Calculated properties

crystal	system	functional	remark	distance from the attacked As to the leaving Se [Å]	distance from the attacked As to the molecule's Cl [Å]	distance from the molecule's Cl to the transferred H [Å]	distance from the leaving Se to the transferred H [Å]
As2Se3 in non-crystalline form	reaction As-Se + HCl → As-Cl + H-Se of one molecule with one As-Se bond, at one 2.4 Å bond picked as typical, with the attacked As bonded to 3 Se, and the leaving Se to 1 Se and 1 As at an angle of 97° to the bond, in the product	r2SCAN+rVV10	a learned potential made the glass	3.12	2.25	3.21	1.48